Simulation summary

At the TASK level, the (001) NiScP surface in Pnma, no. 62 (film thickness 3.5 Å) shows a work function of 1.82 eV.
At the PBEsol level, the (110) Al5Sc4Mg surface in P4/mmm, no. 123 (film thickness 8.9 Å) shows a work function of 3.75 eV.
At the LDA level, the (001) MnP-type NiSi surface (film thickness 13.8 Å) shows a work function of 4.54 eV. In experiments on NiSi (Pnma), the work function is 4.84 eV (approximate value).
At the HSE06 level, the (10-10) Ag5Pt surface in P-62m, no. 189 (film thickness 12.8 Å) shows a work function of 4.20 eV.